Simulation summary

- FePd4V (Pmmm): r2SCAN meta-GGA bulk resistivity times mean free path along the axis where the product is largest 26.6 ×10⁻¹⁶ Ω m², degree of spin polarization of the current 16 %